{"compound": "Na2SiS3", "space_group": "Cmc21", "method": "PBEsol", "remark": "doubtful", "electron effective mass m* [m0]": 0.77}
{"compound": "Co₂Nb₂SiGe", "space_group": "P4̄m2, tetragonal", "system": "+1.2% uniaxial strain along [001]", "method": "PBEsol", "remark": "doubtful", "electron effective mass m* [m0]": 0.24}
{"compound": "MgGdAsO", "space_group": "P4/nmm, tetragonal", "method": "PBEsol", "electron effective mass m* [m0]": 0.33}
{"compound": "RbMgAgTe2", "space_group": "Cmme", "method": "r2SCAN", "remark": "doubtful", "electron effective mass m* [m0]": 0.34}
{"compound": "C₅BCl₂MnO₅", "space_group": "Fdd2, orthorhombic", "system": "at 1 GPa", "method": "r²SCAN+D3(BJ)", "electron effective mass m* [m0]": 2.14}
{"compound": "C₂₇H₂₀OS₂", "space_group": "P1̄, triclinic", "method": "r²SCAN+D3(BJ)", "electron effective mass m* [m0]": 4.72}
{"compound": "Au₂CaSiS₄", "space_group": "I222, orthorhombic", "method": "r2SCAN", "electron effective mass m* [m0]": 0.29}
{"compound": "Ga₂LaAg₃O₆", "space_group": "C2/m, monoclinic", "method": "HSE06", "electron effective mass m* [m0]": 0.40}
{"compound": "alpha-silver gallium oxide", "space_group": "R3̄m, rhombohedral", "system": "+0.8% uniaxial strain along [0001]", "method": "HSE06", "electron effective mass m* [m0]": 0.35}
{"compound": "zircon-type lutetium orthovanadate", "space_group": "I4₁/amd, tetragonal", "system": "-1% uniaxial strain along [110]", "method": "r2SCAN", "electron effective mass m* [m0]": 1.18}
{"compound": "LiTaRuSi", "space_group": "F-43m", "method": "HSE06", "electron effective mass m* [m0]": 0.34}
{"compound": "calcium orthogermanate", "space_group": "I4/mmm, tetragonal", "system": "at 16 GPa", "method": "HSE06", "electron effective mass m* [m0]": 0.45}
{"compound": "HfGa₂MgN₄", "space_group": "P2/m, monoclinic", "method": "PBEsol", "electron effective mass m* [m0]": 0.42}
{"compound": "LiAgHgSnS3Te", "space_group": "Cm", "method": "r2SCAN", "electron effective mass m* [m0]": 0.15}
{"compound": "XeC₂O₄F₂", "space_group": "C2/m, monoclinic", "system": "-1.5% biaxial strain in the (100) plane", "method": "r²SCAN+D3(BJ)", "electron effective mass m* [m0]": 2.16}
{"compound": "Mo₂CsScO₈", "space_group": "P3̄m1, trigonal", "method": "GAM", "electron effective mass m* [m0]": 1.19}
{"compound": "strontium arsenide", "space_group": "P3̄m1, trigonal", "method": "TASK", "electron effective mass m* [m0]": 0.43}
{"compound": "nickel pyrovanadate", "space_group": "C2/c, monoclinic", "method": "r2SCAN", "remark": "not the ground state", "electron effective mass m* [m0]": 2.13}
{"compound": "lead zirconate", "space_group": "Amm2, orthorhombic", "system": "+1.5% uniaxial strain along [001], other dimensions held", "method": "HSE06", "electron effective mass m* [m0]": 0.36}
{"compound": "CB₄Cl₆O", "space_group": "R3m, rhombohedral", "system": "+1.5% shear strain between [11-20] and [0001]", "method": "LDA", "remark": "doubtful: the result may have an error that comes from the set-up or the analysis", "electron effective mass m* [m0]": 1.90}
{"compound": "TiPbAs₂O₈", "space_group": "C2/m, monoclinic", "system": "+1.5% biaxial strain in the (010) plane", "method": "vdW-DF2", "electron effective mass m* [m0]": 1.19}
{"compound": "KMgAsO4", "space_group": "I-4", "method": "r2SCAN", "electron effective mass m* [m0]": 0.51}
{"compound": "BiTaO4", "space_group": "Cmc21", "method": "PBEsol", "electron effective mass m* [m0]": 0.71}
{"compound": "Al₂Cu₂Se₂TeS", "space_group": "P1, triclinic", "method": "MGGAC", "electron effective mass m* [m0]": 0.30}